DFT results

Calculations on barium monoferrite (BaFe₂S₄) (+2.4% biaxial strain in the (001) plane, other dimensions held) with r2SCAN (remark: doubtful) yield a mean electron mass of 2.85 electron masses.
With HSE06, we obtain for ScAlO3 [R-3c] a theoretical band gap of 5.78 eV.
With PBE0, we obtain for AgCu₃O₂ [R3̄m] a theoretical smallest direct gap of 2.607 eV.
With PBEsol, we obtain for Ag₃Al₅ [P4/mmm] a theoretical band gap of 0.00 eV.
Calculations on ZrCl₄ [P2/c] with GLLB-SC yield a theoretical smallest direct gap of 6.033 eV.
With PBEsol0, we obtain for Y₂GaN₃ [I4/mmm] a theoretical smallest direct gap of 2.469 eV.
Calculations on a sheet of VSSe with LDA yield a density of states within about 0.2 eV of the Fermi level of 0.770 states/eV per atom and a largest spin moment on one atom of 0.001 μB.
Calculations on BaPbF4 [R-3m] with PBE yield an energy of formation of -3.10 eV per atom.
Calculations on marcasite-type RuTe2 [Pnnm] (+1.2% uniaxial strain along [100]) with PET-MAD-S 1.6 (machine-learned potential) yield a lowest optical phonon at the zone centre (negative if imaginary) of 103.6 cm⁻¹.
Calculations on a sheet of RuFeCTe with PBE yield a work function of 4.13 eV.
With LDA, we obtain for TaMoC₂ [P4/mmm] (+2% uniaxial strain along [110]) a theoretical band gap of 0.00 eV.
Calculations on CsCdF2I [Pmmm] (+0.5% biaxial strain in the (001) plane) with PBE yield a lattice constant a of 4.114 Å, a lattice constant b of 4.455 Å, a lattice constant c of 15.22 Å, a density of 4.883 g/cm³, a mean distance to the nearest neighbour of 2.667 Å and a shortest distance from F to its first shell of neighbours of 2.285 Å.